DFT results

With DFT-LDA, we obtain for MgSc2Rh [P4/mmm] a mean atomic volume of 19 Å^3/atom.